{"formula": "Ca35ZrN12Te18", "sg": "P1", "case": "(1-10) surface", "xc": "r2SCAN+rVV10", "remark": "may be polar", "specific surface energy [J m-2]": 0.82}
{"formula": "Li2AgSn2", "sg": "No. 141", "case": "(103)-oriented surface", "xc": "r2SCAN+rVV10", "specific surface energy [J m-2]": 0.80}
{"formula": "TiNbMo", "sg": "No. 42", "case": "(010)-oriented surface", "xc": "r2SCAN+rVV10", "specific surface energy [J m-2]": 2.60}
{"formula": "AlSn16(BF4)7F28", "sg": "Cm", "case": "(10-1) surface", "xc": "r2SCAN+rVV10", "specific surface energy [J m-2]": 0.18}
{"formula": "Hf3NiO", "sg": "No. 63", "case": "(130)-oriented surface, spin polarisation off", "xc": "DFT-r2SCAN", "specific surface energy [J m-2]": 1.83}
{"formula": "brannerite-type CdV2O6", "sg": "C2/m", "case": "(20-1) surface", "xc": "DFT-r2SCAN", "specific surface energy [J m-2]": 0.65}
{"formula": "cubic bismuth stannate", "case": "(331)-oriented surface", "xc": "DFT-r2SCAN", "remark": "may be polar", "specific surface energy [J m-2]": 1.07}
{"formula": "alumotantite (aluminum tantalate)", "case": "(111)-oriented surface", "xc": "DFT-r2SCAN", "specific surface energy [J m-2]": 1.49}
{"formula": "Ca2Pt7InP3", "sg": "I-4m2", "case": "(001) surface", "xc": "DFT-r2SCAN", "specific surface energy [J m-2]": 1.33}
{"formula": "Hf6NiSb2", "sg": "No. 189", "case": "(11-20)-oriented surface, spin polarisation off", "xc": "DFT-r2SCAN", "specific surface energy [J m-2]": 1.77}
{"formula": "PrB12", "sg": "Fm-3m", "case": "(111) surface", "xc": "DFT-r2SCAN", "specific surface energy [J m-2]": 2.86}
{"formula": "Pb4Zr3TiO12", "sg": "Pm", "case": "(100) surface", "xc": "DFT-r2SCAN", "specific surface energy [J m-2]": 0.94}
{"formula": "wolframite-type manganese molybdate", "sg": "No. 13", "case": "(010)-oriented surface", "xc": "r2SCAN+U+rVV10", "specific surface energy [J m-2]": 0.68}
{"formula": "Ba4Pt", "sg": "No. 10", "case": "(100)-oriented surface", "xc": "r2SCAN+rVV10", "specific surface energy [J m-2]": 0.32}
{"formula": "AgCdInS3", "sg": "No. 20", "case": "(310)-oriented surface", "xc": "r2SCAN+rVV10", "specific surface energy [J m-2]": 0.58}
{"formula": "La5Pb3", "sg": "P63/mcm", "case": "(11-22) surface", "xc": "r2SCAN+rVV10", "specific surface energy [J m-2]": 0.92}
{"formula": "Mg5Pd3", "sg": "No. 140", "case": "(001)-oriented surface", "xc": "r2SCAN+rVV10", "specific surface energy [J m-2]": 1.15}
{"formula": "ordered MgTe0.5Se0.5", "sg": "No. 160", "case": "(01-15)-oriented surface", "xc": "r2SCAN+rVV10", "remark": "may be polar", "specific surface energy [J m-2]": 0.67}
{"formula": "La3Ni3Sb4", "sg": "No. 220", "case": "(321)-oriented surface, spin polarisation off", "xc": "DFT-r2SCAN", "specific surface energy [J m-2]": 0.96}
{"formula": "BaPdTl", "sg": "No. 57", "case": "(100)-oriented surface", "xc": "DFT-r2SCAN", "specific surface energy [J m-2]": 0.46}
{"formula": "Ba24CrSi7O40", "sg": "I-4m2", "case": "(101) surface", "xc": "DFT-r2SCAN", "specific surface energy [J m-2]": 0.99}
{"formula": "LuMg2SbO6", "sg": "No. 146", "case": "(2-1-13)-oriented surface", "xc": "DFT-r2SCAN", "specific surface energy [J m-2]": 1.74}
{"formula": "B2 ScPt", "sg": "No. 221", "case": "(211)-oriented surface", "xc": "r2SCAN+rVV10", "specific surface energy [J m-2]": 1.66}
{"formula": "quadruple perovskite LaCu3Fe4O12", "case": "(110)-oriented surface", "xc": "DFT-r2SCAN", "specific surface energy [J m-2]": 1.06}
{"formula": "titanium tritelluride", "sg": "No. 11", "case": "(101)-oriented surface", "xc": "r2SCAN+rVV10", "specific surface energy [J m-2]": 0.26}
{"formula": "Ba17SrCr12S36", "sg": "C2", "case": "(100) surface", "xc": "DFT-r2SCAN", "specific surface energy [J m-2]": 0.70}
{"formula": "ordered Mg0.5Hg0.5SnAs2", "sg": "No. 82", "case": "(100)-oriented surface", "xc": "r2SCAN+rVV10", "remark": "perhaps lowered by a distortion", "specific surface energy [J m-2]": 0.68}
{"formula": "NdCoSi2", "sg": "No. 63", "case": "(101)-oriented surface, spin polarisation off", "xc": "DFT-r2SCAN", "specific surface energy [J m-2]": 1.54}
{"formula": "Ca4Ti4O11", "sg": "No. 1", "case": "(112)-oriented surface", "xc": "r2SCAN+rVV10", "specific surface energy [J m-2]": 1.34}
{"formula": "Ni7Sn", "sg": "No. 187", "case": "(11-20)-oriented surface", "xc": "DFT-r2SCAN", "specific surface energy [J m-2]": 1.77}
{"formula": "Cs24SrPr7O24", "sg": "No. 8", "case": "(100)-oriented surface", "xc": "DFT-r2SCAN", "remark": "perhaps lowered by a distortion", "specific surface energy [J m-2]": 0.25}
{"formula": "Sc5Pb3", "sg": "No. 193", "case": "(11-22)-oriented surface", "xc": "r2SCAN+rVV10", "specific surface energy [J m-2]": 1.25}